DFT results

CH2OH adsorbed on Ru(0001) precovered with 5.9 O per nm², 1.02 nm² cell by rev-vdW-DF2 => nearest-neighbour C_ads–Ru_surf distance 2.13 Å, nearest-neighbour O_ads–Ru_surf distance 2.20 Å, d(C–H) in the adsorbate 1.10 Å, d(C–O) in the adsorbate 1.48 Å, d(O–H) in the adsorbate 0.98 Å
monoclinic ZrO2 in P21/c, monoclinic, Si–Nb defect pair (SiZr–NbZr), charge 0, spin 1/2, about C1 symmetry, nucleus: O with 3 Zr at 2.13 to 2.21 Å and 1 Nb at 2.24 Å, 2.24 Å from the atom with the most spin by PBEsol on HSE06 geometries => isotropic hyperfine parameter a for ¹⁷O 2.62 MHz, A_dip(¹⁷O) (A∥ = A_iso + 2A_dip) -1.98 MHz, ¹⁷O quadrupole coupling constant -1.41 MHz, net spin within the atom's Voronoi cell 0.030 electrons
amorphous In-Zn-O with In:Zn = 1:1, O atom (bonded to 3 In and 1 Zn; 3.02 Å from the defect) at interstitial H (charge -1; as a hydroxyl; nearest metals Zn at 2.5 Å, Zn at 2.5 Å, In at 2.6 Å, In at 2.9 Å and In at 3.1 Å) by DFT (r2SCAN) (remark: not checked against measurements; a learned potential made the glass; it may ionize in a larger cell; metals trap two of the electrons, and in HSE06 such forms are almost never as stable as charge +1; includes a lasting rearrangement of the glass; without the cell's charged background, about 0.2 eV higher per unit of positive charge; with the core hole its sign may differ) => O 1s XPS binding energy shift (initial-state approximation) referenced to the mean of all O sites in the defect-free film 0.47 eV, O 1s binding energy shift in the initial-state approximation, relative to the same atom without the defect -0.06 eV
amorphous Ga-Zn-O with Ga:Zn = 1:1, Ga atom (bonded to 4 O; 3.15 Å from the defect) at interstitial H (charge +1; as a hydroxyl; nearest metals Zn at 2.4 Å, Ga at 2.4 Å, Zn at 2.4 Å, Ga at 2.6 Å and Zn at 3.0 Å) by DFT (r2SCAN) (remark: such values missed their lab check; a learned potential made the glass) => gallium-71 quadrupolar coupling C_Q -10.1 MHz, EFG asymmetry parameter η 0.47
C49-TiSi2(021), Si termination, with H in a subsurface interstitial site, axes a < c < b, 1.2 H atoms/nm², most stable site 2.37 to 4.73 Å deep by rev-vdW-DF2 (remark: this method missed its lab check on pure metals; the real surface would probably be partly covered by its own adatoms) => incorporation energy of H with μ_H = ½ E(H2) (gas-phase molecule, negative if exothermic) 0.87 eV, energy relative to the H adatom 1.22 eV
SiMe4 adsorbed on fluorinated rutile SnO2(110), with 4.7 terminal F and 4.7 bridging F per nm², non-dissociative adsorption, θ = 0.78 nm⁻² by RPBE-D3//r²SCAN+rVV10 (remark: not checked against measurements; the gap nearly closes, so it's sensitive to the cell and method; depends on the slab's thickness; at best metastable, as a reacted form is lower in r2SCAN+rVV10) => adsorption energy, defined as E(adsorbate/surface) − E(surface) − E(free adsorbate) -0.49 eV
organosilicate glass (SiCOH) with CH3/Si = 1/3 (Si30C10O55H30 model), reaction Si-O + H2S → Si-SH + H-O of one molecule with one Si-O bond, for one representative 1.62 Å Si–O bond, attacked Si coordinated by 4 O, leaving O by 2 Si, Si–O–Si angle 136° by transition-state theory on r²SCAN+rVV10 (remark: not checked against measurements; the glass is a bond-switching model; may be several orders of magnitude too high; the highest of 2 saddles; rough, as the saddle's unstable mode wasn't resolved; no tunnelling or back reaction) => log₁₀ of the elementary-step rate constant in s⁻¹ once the molecule has reached the bond, at 25 °C -28.3, log10 of the reaction rate per bond in s⁻¹ at 25 °C, in equilibrium with the gas at 1 bar -29.1
TaN in P-6m2, hexagonal, (10-10) cleavage with O occupying interstitial sites on the fracture plane, WC-type structure, 2.95 O per nm² or 1 per 4 primitive surface cells, neutral cell, cleaved between planes 1.70 Å apart, N-terminated on one side and Ta-terminated on the other by PBEsol on rescaled r²SCAN geometries (remark: not checked against measurements; may be of another magnetic state; the clean faces are a reconstruction, which may need heat to form) => change in relaxed cleavage energy per oxygen atom (energy of segregation from the crystal to the cleaved surface, negative means embrittlement) -2.20 eV, relaxed (W_sep − W_sep,pure)/W_sep,pure -24.9 %, ideal work of separation to form two relaxed surfaces 3.15 J/m^2
SiC in P63mc, C on Si's site at the Si core of the basal 90° Shockley partial, 4H polytype, Burgers vector 1/3⟨1-100⟩, line along ⟨11-20⟩, glide plane (0001), core structure: glide set, with the single-period reconstruction, one defect per 12.3 Å of line by DFT (r2SCAN) (remark: this method missed its lab check in Si) => defect–dislocation binding energy at EF = EV + 0.51 eV, positive for attraction 2.11 eV, defect–dislocation binding energy at EF = EV + 2.07 eV, positive for attraction 1.20 eV
α-cristobalite SiO2(101) with a single-silanol density of 4.9 nm⁻², band of the antisymmetric C-H stretch of CH3 bonded to Si (4 modes per cell) at the reacting site after the step O-H* + SiMe3(NEt2) → O-SiMe2(NEt2)* + CH4, cell area 1.6 nm² by r²SCAN+rVV10 (remark: such values missed their lab check in r2SCAN+rVV10; the product may have lower forms) => intensity-weighted average harmonic wavenumber 3102 cm⁻¹, ν_anh (Morse estimate) 2976 cm⁻¹, harmonic frequency with H replaced by D 2294 cm⁻¹
(111)-oriented germanium in which every top surface atom carries one H atom, etch step (*Ge)GeH2F → *GeF + GeH2(g) (GeH2 leaving), 1.25 nm² surface cell by r²SCAN+rVV10 (remark: the saddle covers only part of the step) => change in outward dipole moment per cell from the initial surface to the transition state -0.16 e Å, Hirshfeld charge at the saddle point on the F atom taking part in the reaction -0.17 e
Rh atom dissolved interstitially in amorphous Ta3N5, mean over the most stable site of each cell by r²SCAN+rVV10 on r²SCAN geometries (remark: not checked against measurements; a learned potential made the glass; charge or spin leaves the guest in some cells; a charge between them is left out, as it didn't stay on the guest) => ε(+/-) − Ev 1.36 eV
GaAs in F-43m, cubic, As substituting for Ga at the As core of a pure-edge Lomer dislocation, Burgers vector 1/2⟨110⟩, line along ⟨110⟩, glide plane (001), core structure: 5/7 ring, one defect per 16.0 Å of line by HSE06 on r²SCAN geometries (remark: the same calculation in r2SCAN missed its lab check in Si; the crystal between the cell's cores is strongly sheared) => defect–dislocation interaction energy at defect charge q = 0, with attraction counted as positive 1.05 eV
the reaction Co(CH2CHCH2)(CO)3* → Co(CH2CHCH)(CO)3* + H* on Si-terminated CoSi2(111) precovered with 8.1 Cl per nm², 1.49 nm² cell by harmonic transition-state theory on optB88-vdW//rev-vdW-DF2 (remark: the same calculation in rev-vdW-DF2 missed its lab check on clean surfaces' barriers; the barrier may be too high, as the path starts above the reactants' lowest state; the layer rearranges into a higher form than its reference, and a lower one may exist; may be too fast, as any rise to the separated fragments isn't counted) => log10 γ (reaction probability per gas-phase collision with the surface, no blocking by the layer, 300 °C) -16.5
T-phase (P42/nmc) Hf0.5Zr0.5O2 (101) film with 6 layers of metal ions and vacuum on both sides, indexed on a 3.6 × 3.6 × 5.2 Å cell, Hf and Zr in alternate planes, with 2 H2O taken up on each face, doped with 2 La for Hf and 1 O vacancy per 45 Å² cell, dopants in the middle layers by LDA on r²SCAN+rVV10 geometries (remark: not checked against measurements; the doped film is only metastable) => E_sol (from h-La2O3, releasing m-HfO2) -0.055 eV per La
CH(a) → C(a) + H(a) over the Si/Ti-terminated Ti5Si3(0001) facet by optB88-vdW//rev-vdW-DF2 (remark: the same calculation in rev-vdW-DF2 missed its lab check; the program warned about an electronic state) => transition-state energy relative to the adsorbed reactant 0.89 eV
theta-Al2O3 in C2/m, Hf on Al's site next to interstitial H, charge +1, spin 1/2, on the Al site with 6 O at a mean 1.93 Å, about Cs symmetry, nucleus: Al with 6 O at 1.82 to 2.02 Å, 4.09 Å from the atom with the most spin, mean of 2 alike by PBEsol on HSE06 geometries (remark: this charge is never the stable one) => quadrupole coupling constant CQ(²⁷Al) -4.32 MHz, net spin within the atom's Voronoi cell 0.010 electrons
ZrO2:In (Pca2₁, 6.25% cation-site substitution, 1.56% of O sites vacant for charge balance), biaxially strained (+2%) (111) film, single Zr30In2O63 SQS, coherent polarization reversal by exchange of the polar and nonpolar spacer layers by r²SCAN+rVV10 (remark: this method missed its lab check; real films switch at far lower fields) => intrinsic coercive field from the maximum slope of the switching path, forward 6.0 MV/cm, intrinsic coercive field from max. dE/dP along the path, backward switching 6.3 MV/cm
monoclinic HfO2(-111) hydroxylated to 2.3 terminal OH/nm² and 2.3 bridging OH/nm², reaction O-H* + SiH2Me2 → O-SiHMe2* + H2 (first ligand exchange), 1.31 nm² supercell by transition-state theory on rev-vdW-DF2//r²SCAN+rVV10 (remark: r2SCAN+rVV10 missed its lab check on barriers; a higher saddle may lie on the way; other bonds change too) => base-10 logarithm of the forward reaction rate constant (s⁻¹) from the adsorbed complex at 300 °C 6.4, base-10 logarithm of the forward reaction rate constant (s⁻¹) from the adsorbed complex at 400 °C 7.3
amorphous InGaZnO4 with 6.9 OH groups/nm², C atom (in C6H14O2Ti; bonded to H, O and 2 C; one of 2 alike) of the adsorbed product of the step O-H* + O-Ti(OiPr)3* → (O)2Ti(OiPr)2* + iPrOH (earlier: Ti(OiPr)4 binds at O-H and loses OiPr as iPrOH), coverage = 0.86/nm2 by r²SCAN+rVV10 (remark: one small patch, and a learned potential made the glass; the surface is metastable, as it has a lower form; the product may have lower forms) => interatomic distance between bonded C and H atoms 1.10 Å, interatomic distance between bonded C and O atoms 1.42 Å, C–C bond length 1.52 Å, vertical distance above the highest heavy atom of the adsorbate-free surface 3.1 Å
formation of SiH2Cl* and H* from SiH3Cl* on the Ni/Si-terminated NiSi(111) slab with CO preadsorbed at a surface density of 8.6 nm⁻², surface cell area 1.16 nm² by RPBE//rev-vdW-DF2 (remark: the surface itself rearranges; the layer rearranges into a higher form than its reference, and a lower one may exist) => reverse reaction barrier with respect to separately adsorbed products 1.59 eV
slab of Pca2_1 Hf0.5Zr0.5O2(111) in contact on both sides with the (111) surface of short-circuited rhodium electrodes, 6 cation planes thick, ordered alloy, fcc Rh strained to fit the film, abrupt single-domain model, polarization counted from cubic fluorite, with 1/2 O added and 1/2 H added for each outermost cation at its top interface, polarized away from the top interface, at the interface that the polarization points away from by r²SCAN+rVV10 (remark: not checked against measurements) => distance between the film's outermost cation plane and the first electrode plane 3.58 Å, electrode rumpling (first atomic layer) 0.19 Å, total Bader charge in the interface-side half of the electrode slab 2.86 e/nm², average Bader charge per H atom in the film's outermost H layer 0.60 e, average Bader charge per O atom in the film's outermost O layer -1.21 e, maximum height of the film's H atoms above its outermost cation plane 1.76 Å
reactant adduct in the vapor-phase protolysis step PtF5I + HI → PtF4I2 + HF, on the triplet surface by ωB97X-D3(BJ) => d(Pt–F) for the bond broken by the reaction 2.00 Å, Pt-F Mayer bond order (bond broken by the reaction) 0.44, d(H–I) for the bond broken by the reaction 1.62 Å, H-I Mayer bond order (bond broken by the reaction) 0.96, Pt–I distance (bond formed in the reaction) 3.45 Å, Mayer bond order (MBO) of the Pt–I bond created during the reaction 0.00
reactant complex of the gas-phase oxidative addition RhCp + H2S → RhHCp(SH), on the triplet surface by ωB97M-V//ωB97X-D3(BJ) (remark: not checked against measurements) => ΔH(298 K) relative to separated reactants -93.1 kJ mol⁻¹